First-principles data

Within r2SCAN, the Sc_{Zr}–Sc_{Zr} pair in monoclinic zirconia (defect charge of 0) (remark: such values missed their lab check, which had only other elements) is found to have an initial-state Zr 3d core-level binding energy shift relative to the pristine crystal for an atom 3.5 Å from the defect center of 0.22 eV and an initial-state Zr 3d core-level binding energy shift relative to the pristine crystal for an atom 5.4 Å from the defect center of -0.03 eV.

Within r²SCAN + harmonic transition-state theory, bromine diffusing interstitially in ditantalum nitride (P-31m) ((001) in-plane, fastest direction overall, Br2 gas at 1 bar, extrapolated from infinite dilution assuming no compound forms) (remark: not checked against measurements; the lowest interstitial has a host atom off its site, which may take a high barrier to reach; in the undisturbed crystal it would dissolve less, bind to vacancies more strongly and perhaps move faster; the small cell strains the interstitial, raising its energy; the small cell strains the saddle, raising its energy; reaching this path from the most stable site may cost more) is found to have a log₁₀ of the permeability Φ (atoms m⁻¹ s⁻¹) at 100 °C of -95.6, a log₁₀ of the permeability Φ (atoms m⁻¹ s⁻¹) at 400 °C of -45.7 and a log₁₀ of the permeability Φ (atoms m⁻¹ s⁻¹) at 800 °C of -22.5.

Within r²SCAN+rVV10, Sn_5 on bare Ge(100)-p(2×2) with tilted (buckled) dimers (without surface reaction) (remark: this method missed its lab check; the flat form isn't level) is found to have a heaped or upright minus flat-lying energy difference of 0.95 eV.

A Zn atom (bonded to 5 O; 3.71 Å from the defect) at an O vacancy with one H 3.8 Å away (charge -1; as H on metal; the missing O was bonded to 2 Ga and 1 Zn; the metals nearest to the vacant site are Zn at 1.7 Å, Ga at 1.8 Å, Zn at 2.1 Å, Zn at 2.4 Å and Zn at 2.8 Å) in a-Ga-Zn-O (cation ratio Ga:Zn = 1:2) was studied in HSE06 on r²SCAN geometries (remark: such values missed their lab check; a learned potential made the glass; metals trap two of the electrons, and in HSE06 such forms are almost never as stable as charge +1), where its QCC C_Q for Zn-67 equals -20.4 MHz.

Within r²SCAN+rVV10, a free-standing (100) film of 8 cation layers cut from tetragonal (P42/nmc) HfO2 (indexed on a 3.6 × 3.6 × 5.2 Å cell, with 1 × (O replaced by NH) on each face per 37 Å² cell) (remark: not checked against measurements; it may have no barrier to the lower form; rough, as the bare film leaves this phase; only metastable) is found to have a reaction energy relative to the bare film per O replaced by NH, with NH3 consumed and H2O released (negative if favorable) of 1.661 eV.

Within r2SCAN, the Ca_{Ga}–Si_{Ga} pair in gallium nitride (charge 0, C1 symmetry, local vibrational mode: the 2nd highest of 9, mainly a stretch of N-Si) is found to have a fraction of the mode's kinetic energy on one N atom 1.78 Å from the defect Si atom of 0.62 and a KE(defect Si)/KE(mode) of 0.19.

Within r²SCAN+rVV10, the band of the W-F stretch of F bonded to W (one mode per cell) at the reacting site after the step O-WF5* + H2O → O-WF4(OH)* + HF (earlier: WF6 binds at O-H and loses F as HF) on a-InGaZnO4 terminated by OH at an areal density of 6.9 nm⁻² (supercell cross-section 1.2 nm²) (remark: one small patch, and a learned potential made the glass; the product may have lower forms) is found to have an average length of the stretching bonds of 1.911 Å and a bond-projected interatomic force constant in Cartesian coordinates of 17.8 eV/Å².

Mg-doped SiGe (F-43m, 3.7×10²⁰ cm⁻³, 1.56% of Ge sites substituted) (ordered alloy, periodically repeated neutral dopants, lattice constants fixed at the undoped r2SCAN values, no SOC) was studied in r2SCAN (remark: not checked against measurements; its carriers are neither clearly free nor bound; the valence band edge is ill-defined), where its shift due to doping of the lowest-energy minority-spin level arising from the splitting of the valence band maximum (VBM) equals -0.248 eV, its minority-spin spectral weight of the lowest level of the split valence band edge equals 44 %, its energy shift on doping of the second-lowest component of the split valence band maximum in the minority-spin channel equals 0.296 eV and its 2nd-lowest E_v sublevel spectral weight (minority spin) equals 55 %.

the gas-phase protonolysis TS for TaH2I3 + H2 → TaH3I2 + HI (via the spin-singlet route) was studied in ωB97X-D3(BJ), where its r_H–I (forming bond) equals 1.64 Å and its forming-bond H-I Mayer BO equals 0.86.

Within r²SCAN+rVV10//rev-vdW-DF2, the bond-breaking step that turns adsorbed SiFI into adsorbed SiF plus iodine adatom on Si/Ti-terminated Ti5Si3(0001) (remark: the same calculation in rev-vdW-DF2 missed its lab check; run without spin, with rev-vdW-DF2's change with spin added; the program warned about an electronic state; the barrier may be far too high, as the top wasn't joined to the reactant; no saddle, as the path falls straight to the products) is found to have an energy barrier of the proposed pathway from the adsorbed reactant of 0.77 eV.

Within r²SCAN+rVV10, the reaction AlCl3(g) + NH2* → NH(AlCl2)* + HCl(g) (exchange with a surface group; the two bonds swap partners) at a surface In atom on InN(0001) with H background coverage around the reaction site (0.75 ML H coverage, H on an adjacent In, 1.30 nm² surface cell) (remark: not checked against measurements; a higher saddle may lie on the way; other bonds change too; the saddle covers only a later part of the step; the saddle covers only part of the step; the saddle may be that of another motion; the surface rearranged as it relaxed) is found to have a reverse reaction barrier measured from an intermediate of 0.68 eV.

Within HISS, the N_O defect near the interface of SiO2 with the polar faces of Al0.25Ga0.75N (1.1 Å inside a-SiO2, from interface 1, the metal face (0001) of Al0.25Ga0.75N against SiO2, site with 1 Al + 1 Si neighbours) (remark: one site in one model; the same calculation in HSE06 missed its lab check) is found to have a spacing of the (q/q−1) and (q+1/q) charge transition levels, U_eff = ε(q/q−1) − ε(q+1/q), at q = +2 of 1.02 eV, a spacing of the (q/q−1) and (q+1/q) charge transition levels, U_eff = ε(q/q−1) − ε(q+1/q), at q = +1 of 0.85 eV and a spacing of the (q/q−1) and (q+1/q) charge transition levels, U_eff = ε(q/q−1) − ε(q+1/q), at q = 0 of 1.27 eV.